Calculated properties

[r2SCAN+rVV10] distorted, bare (100) slab of cubic TaN, Cl atom (in ClSi; bonded to Si, and to Ta of the surface) of reacted SiCl2 (split into ClSi (on N and Ta) and Cl (on Ta)), coverage 0.65 × 10¹⁴ cm⁻² (remark: the thin slab distorts; the surface is metastable, as it has a lower form; includes a rearrangement of the slab; other products may be lower): d_Cl-Si = 2.26 angstrom, Cl–Ta(surf) bond length = 2.62 angstrom, vertical distance above the highest heavy atom of the adsorbate-free surface = 1.9 angstrom
[rev-vdW-DF2] EtCpH adsorbed on Si-terminated NiSi2(111) precovered with 13.0 Si per nm², 1.15 nm² cell, EtCpH: 1-ethylcyclopentadiene (remark: the surface itself rearranges): net Bader charge of the adsorbate = -1.14 e, adsorption-induced work function change = -0.58 eV, upper end of the adsorbate's harmonic vibrational spectrum = 3089 cm-1